Ti₅NbO₁₂ (space group C2/m, No. 12), neutral titanium vacancy (VTi) (site 2 of 3), 36-atom supercell, referenced to the pure elements by PBEsol -> defect formation energy 9.8 eV
In4Ga3AlSb8 (space group Cm), neutral In-on-Ga antisite (site 3 of 3), 32-atom cell, from the pure elements by rMS-RPBEl (remark: doubtful: it includes the strain energy of another functional's geometry) -> defect formation energy 0.1 eV
CuCo₃TaTi (space group R3m, No. 160), neutral titanium vacancy (VTi), 24-atom supercell, referenced to the pure elements by optB88-vdW (remark: doubtful: it includes the strain energy of another functional's geometry) -> defect formation energy 2.5 eV
Cd3HgSe4 (space group Pmc21), neutral Hg-on-Cd antisite (site 1 of 2), 32-atom cell, from the pure elements by vdW-DF3-opt2 (remark: doubtful: it includes the strain energy of another functional's geometry) -> defect formation energy 0.9 eV
WFe4Zn (space group F-43m), neutral Fe vacancy, 24-atom cell, from the pure elements by AM05 (remark: doubtful: it includes the strain energy of another functional's geometry) -> defect formation energy 2.5 eV
CuBaN (space group P4₂/mmc, No. 131), neutral barium vacancy (VBa), 24-atom supercell, referenced to the pure elements by HSE06 (remark: doubtful: it includes the strain energy of another functional's geometry) -> defect formation energy 4.5 eV
Ga₈Cu₄Y (space group C2/m, No. 12), neutral copper vacancy (VCu), 26-atom supercell, referenced to the pure elements by r2SCAN+D3(BJ) -> defect formation energy 0.2 eV
Pb3SnSSe3 (space group Amm2), neutral Sn vacancy, 32-atom cell, from the pure elements by LAK (remark: doubtful: it includes the strain energy of another functional's geometry) -> defect formation energy 0.8 eV
ReSc₆O₁₂ (space group R-3, No. 148), neutral helium interstitial (Heᵢ), 38-atom supercell, referenced to the pure elements by r2SCAN -> defect formation energy 1.3 eV
ordered Sn₀.₃₇₅Ge₀.₆₂₅Se₀.₁₂₅Te₀.₈₇₅ (space group P1, No. 1), neutral interstitial tellurium (Teᵢ), 32-atom supercell, referenced to the pure elements by r2SCAN (remark: doubtful: it includes the strain energy of another functional's geometry) -> defect formation energy 3.4 eV
SrScSb (space group I4/mmm), neutral Sb-on-Sc antisite, 30-atom cell, from the pure elements by PBEsol -> defect formation energy -0.2 eV
RhBa₆Sb₂ (space group P31m, No. 157), neutral barium vacancy (VBa) (12-fold site), 27-atom supercell, referenced to the pure elements by r2SCAN (remark: doubtful: it includes the strain energy of another functional's geometry) -> defect formation energy 0.1 eV
Al₂Mo₃NbC₂ (space group P3m1, No. 156), neutral carbon vacancy (VC) (next to 6 Mo), 32-atom supercell, referenced to the pure elements by PET-OMAD-S (machine-learned potential) -> defect formation energy 0.4 eV
Al₅Ru₆Ti (space group I4/mmm, No. 139), neutral ruthenium vacancy (VRu) (next to 6 Al and 2 Ti), 24-atom supercell, referenced to the pure elements by r2SCAN -> defect formation energy 1.7 eV
VNi6Si (space group P4/mmm), neutral V-on-Ni antisite (next to 8 Ni, 2 Si and 2 V), 32-atom cell, from the pure elements by r2SCAN -> defect formation energy 0.4 eV
MgNi9Ge2 (space group P4/mmm), neutral Ni vacancy (site 1 of 4), 48-atom cell, from the pure elements by PBEsol -> defect formation energy 1.3 eV